Simulation summary

Crystal  Case  Method  Remark  Result
amorphous 1:3:2 indium-gallium-zinc oxide  O atom (bonded to 2 Ga and 1 Zn; 2.76 Å from the defect) at interstitial H (charge -1; as H on metal; nearest metals In at 1.9 Å, Ga at 1.9 Å, Zn at 2.0 Å, Ga at 3.1 Å and Ga at 3.3 Å)  DFT-r2SCAN  not checked against measurements; a learned potential made the glass; usually not the lowest form at this charge; without the cell's charged background, about 0.2 eV higher per unit of positive charge; with the core hole its sign may differ  initial-state O 1s core-level binding energy shift relative to the O average in the defect-free film -0.21 eV; initial-state contribution to the O 1s binding energy shift, referenced to the same atom with no defect present -0.07 eV
parallel bilayer of MgI2 with its upper layer shifted 1/6 of the cell's long diagonal from AbC CaB stacking  sites lettered from the bottom, anions upper-case, AbC AbC at 1/3  r2SCAN+rVV10  not checked against measurements  relative stacking energy (AbC AbC taken as zero) 40.63 meV per unit cell; interlayer gap Δz between the interfacial atomic planes 3.989 angstrom